Calculated properties

Calculations on the (100) BaCaLa surface [#129] (t_film = 9.8 Å) with PET-OMat-S (machine-learned potential) yield an E_surf of 0.42 J/m². Calculations on the (010) α-Rb2Te surface (t_film = 8.2 Å) with r²SCAN+D3(BJ)-ATM yield an electron affinity χ of 1.69 eV. Experimentally, Rb2Te (phase not stated) has an electron affinity of 0.5 eV. With r²SCAN+D3(BJ), we obtain for a Mo_Sr center in infinite-layer SrCuO2 [#123] (1-in-8 replacement) (remark: doubtful: differences from other cells or methods may come from unequal k-meshes, smearings or other settings) a largest on-site spin moment of 1.292 Bohr magnetons. Calculations on the (010) Pb5SSe2Te2 surface [#12] (t_film = 4.4 Å) with WC yield an IP of 4.64 eV. Calculations on the (001) SrMgAu surface [#62] (t_film = 17.8 Å) with r²SCAN yield a ⟨d_NN⟩ of 2.936 Å, a film thickness (nucleus to nucleus) of 16.89 Å and a separation of the closest pair of atoms of 2.715 Å. Calculations on the (10-11) hexagonal ZrO surface [#189] (t_film = 5.2 Å) with GGA-PBEsol yield a workfunction of 3.24 eV. With HSE, we obtain for the (0001) Na3Bi surface [#165] (t_film = 14.4 Å) an IP of 3.03 eV. Calculations on La2PtAs2 [P63/mmc] with r²SCAN yield a mean atomic volume of 25.4 Å³ per atom. Calculations on a S_Se center in Cu2CdSiSe4 [#121] (1-in-16 replacement) with r²SCAN yield an energy of substitution of -0.29 eV. With r²SCAN, we obtain for Rb4Sr8Bi4O19F [#69] (remark: doubtful: the moment doesn't fit the electron count, so bands are partly filled on this k-mesh) a largest on-site spin moment of 0.073 Bohr magnetons. With HISS, we obtain for ScGe2 [#70] a calculated VBM–CBM gap of 0.00 eV. Experiment gives ScGe2 (ZrSi2 type) a band gap of 0 eV (a metal, no gap). With HSE, we obtain for the (10-10) surface of rhombohedral Ni3Se2 [R32] (5.1 Å film) (remark: doubtful: it includes the strain energy of another functional's geometry) an E_surf of 0.80 J/m². With GGA-PBEsol, we obtain for the (001) surface of Mn6Co5Ni [Immm] (18.0 Å film) a magnetization M of 2.05 μB/atom. Calculations on Co substituting for Pt in Nb2PtSi2 [C2/m] (1 in 6) with SevenNet-0 (machine-learned potential) yield an energy of substitution of 0.04 eV. Calculations on a neutral Vac_Au center in Ni2AuGa [#123] (32 atoms per supercell) with r²SCAN yield a mean radial shift ⟨Δr⟩ of the defect's first neighbours (negative if inward) of -0.090 Å and a maximum host-atom displacement Δr_max of 0.122 Å. With BEEF-vdW, we obtain for the (010) NiCu2Sn4 surface [#12] (t_film = 10.3 Å) a density of states within about 0.2 eV of the Fermi energy of 0.409 states/eV per atom. Calculations on the (10-11) La4Ga2Al surface [#166] (t_film = 8.8 Å) with r²SCAN yield a workfunction of 2.67 eV. With r²SCAN, we obtain for the (110) ScHfCuGa surface [#216] (t_film = 9.2 Å) a spin polarization around the Fermi energy of 14.72 %. With GGA-PBEsol, we obtain for a slab model of the (110) surface of WRu2Si (approximately 8 Å thick, indexed in the ordered unit cell, with Ni on the outermost Ru sites) a workfunction of 4.52 eV. With r²SCAN, we obtain for the (100) Pt2ZnGa2 surface [#127] (t_film = 3.5 Å) a calculated VBM–CBM gap of 0.00 eV. With HSE12, we obtain for the (001) surface of Ti2MoGe6 [C222] (20.1 Å film) a density of states within about 0.2 eV of the Fermi energy of 0.421 states/eV per atom. With r²SCAN, we obtain for a neutral Vac_Ca center in Ca2CrTaO6 [#12] (40-atom cell, μ_i = μ_i(pure element)) (remark: not the ground state) a formation energy of 7.20 eV. Calculations on Fe13Sn2Ge [#123] with SCAN+rVV10 yield a magnetization M of 2.11 μB/atom. With GGA-PBEsol, we obtain for AgAlTeSe [#24] a mean atomic volume of 26.9 Å³ per atom. With r²SCAN, we obtain for the (010) WMoGe4 surface [#65] (t_film = 8.2 Å) a ⟨d_NN⟩ of 2.646 Å, a film thickness (nucleus to nucleus) of 6.713 Å and a separation of the closest pair of atoms of 2.630 Å. Calculations on the (10-10) CaAgBi surface [#186] (t_film = 12.5 Å) with GGA-PBEsol yield an E_surf of 0.89 J/m². With HSE, we obtain for the (010) TaW3 surface [#71] (t_film = 4.5 Å) a density of states within about 0.2 eV of the Fermi energy of 0.841 states/eV per atom. Calculations on In4PAsSb2 [#156] with r²SCAN yield an a-axis length of 4.433 Å and a c-axis length of 14.61 Å. With PET-OMat-S (machine-learned potential), we obtain for Nb2Co5Ir [#139] a mean atomic volume of 12.7 Å³ per atom. Calculations on the (110) surface of TiRuFeGe [F-43m] (10.4 Å film) with r²SCAN+rVV10 (remark: doubtful: the cells may be in different spin or electronic states, so their differences needn't come from the stated change) yield a workfunction of 4.40 eV. With HSE, we obtain for the (100) CdZn4SeTe4 surface [#44] (t_film = 4.3 Å) an IP of 6.01 eV. With GGA-PBEsol, we obtain for ZnHg2SSe2 [#36] a mass per unit volume of 7.172 g/cm^3, a ⟨d_NN⟩ of 2.443 Å, an a-axis length of 12.49 Å, a b lattice parameter of 7.194 Å, a c-axis length of 6.766 Å and a mean bond length at the Zn site for 4-fold coordination of 2.390 Å.